Simulation summary

r2SCAN meta-GGA predicts that Ti2TaW3 (P3m1) has a ρλ along the c-axis of 9.132 10⁻¹⁶ Ω m².

LMBJ gives Cd1 Se8 Sn1 Zn6 (P-42m) an electron effective mass of 0.31 m0.

PET-OMat-S (machine-learned potential) gives wolframite-type ScTaO4 a mean atomic volume of 12.0 Å³/atom.

BEEF-vdW gives Bi2 Eu1 K3 S6 (C2/m) a D(E) averaged from about 0.4 eV below to about 0.4 eV above EF of 0.735 states/eV per atom, a spin polarization around the Fermi energy of 71.20 % and a max. atomic spin moment ms of 6.284 Bohr magnetons.

r2SCAN meta-GGA gives SiC (Imm2) a maximum first-shell bond length around carbon of 1.622 Å.

r2SCAN meta-GGA predicts that NaSrCaInBr6 (R3) (on the lattice of NaCaCdInBr6) (remark: without LO-TO splitting) has a highest optical phonon frequency at Γ of 213 1/cm.

AM05 gives In3 Mg1 (I4/mmm) a lowest optical phonon frequency at Γ (imaginary shown as negative) of 72.86 1/cm.

r2SCAN meta-GGA gives Cu1 Pd4 Si3 (P4/mmm) a mean atomic volume of 13.7 Å³/atom.

DFT (PBEsol) predicts that O8 Zn6 Zr1 (Fm-3m) has a hole eff. mass (directional harmonic avg.) of 0.853 m0, a Hill shear modulus of 54.70 GPa, an E_VRH of 146.2 GPa, an elastic stiffness coefficient c11 of 199.2 GPa and an elastic stiffness coefficient c12 of 123.6 GPa.

HSE06 hybrid DFT gives Bi4 Sc7 Zr1 (I-42m) a calculated VBM–CBM gap of 0.00 eV.

vdW-DF predicts that In3 Ru1 (P4_2/mnm) (uniaxially strained by +1.6% along [110]) has an E_strained − E_unstrained of 1.982 meV per atom and a uniaxial stress (tension positive) of 1.600 GPa.

DFT (PBEsol) predicts that Au2 Sb1 Sn1 (R3m) has a mean atomic volume of 23.1 Å³/atom.

SevenNet-0 (machine-learned potential) gives Hf3 O8 Pb1 (Immm) a mean atomic volume of 13.1 Å³/atom.

M06-SX gives Al1 In1 N4 Sc2 (P4mm) a calculated VBM–CBM gap of 1.61 eV.

DFT (PBEsol) gives Br3 Li1 Sn1 (P2_1/m) (under +1.12% shear between [100] and [010]) a static dielectric constant of 14.7.

MACE-MPA-0 (machine-learned potential) gives Fe3 Pd2 Pt1 (Cmmm) (remark: without LO-TO splitting) a highest optical phonon frequency at Γ of 205 1/cm.

MACE-MPA-0 (machine-learned potential) gives Ge4S2SeTe (Cm) a Hill shear modulus of 15.65 GPa, an E_VRH of 40.81 GPa, a Hill-averaged Poisson ratio of 0.304, a longitudinal sound speed in the polycrystalline material of 3.350 km s⁻¹, a polycrystalline shear wave velocity of 1.779 km s⁻¹ and a θD from the mean sound velocity of 206.4 K.

r2SCAN+D3(BJ) gives MgOF (C2/m) a lowest optical phonon frequency at Γ (imaginary shown as negative) of 200.3 1/cm, a mean clamped-ion dielectric constant of 2.437 and a long-wavelength refractive index n∞ averaged over polarisation directions of 1.561.

DFT-LDA predicts that C2 Ge2 Hf5 Sn1 (R3m) (remark: doubtful: it includes the strain energy of another functional's geometry) has a formation energy of -0.05 eV per atom.

PET-MAD-S 1.6 (machine-learned potential) predicts that B1 In1 Ta3 (Pm-3m) has a compression modulus of 190 GPa.

HSE06+D3(BJ) predicts that F1 I1 O2 (Cc) (+1% (010) biaxial strain) (remark: doubtful: it relaxed to a cell whose proportions differ from the given one's by over 8%) has a lowest optical phonon frequency at Γ (imaginary shown as negative) of 85.21 1/cm.

DFT (PBEsol) gives Ag7 Cu1 P4 (P-43m) a compression modulus of 105 GPa.

WC gives Ga1 Rh2 Zr1 (I4/mmm) a D(E) averaged from about 0.2 eV below to about 0.2 eV above EF of 0.288 states/eV per atom and an average Fermi velocity of 6.547 10⁵ m/s.

BEEF-vdW predicts that Ge2 Nb2 Sc1 Y1 (P4mm) has a calculated VBM–CBM gap of 0.00 eV.